compound  functional  work of separation [J/m2]  shortest nearest-neighbour distance across the interface [Å]  contact potential across the interface [eV]
cubic ScAs(100) deposited on hexagonal Ru(0001), lattice match 2  r2SCAN+rVV10  2.83  2.47  -0.792